Calculated properties

V2Co in I4/mcm, No. 140 | HSEsol | atomic volume 12 Å3/atom
AgCd2AlTe4 in I-42m, No. 121 | r2SCAN | atomic volume 33 Å3/atom
La4Cu8As5P in C2, No. 5 | PET-OMat-S (machine-learned potential) | atomic volume 19 Å3/atom
Fe2Pd5Pt in I4/mmm, No. 139 | PBEsol | atomic volume 14 Å3/atom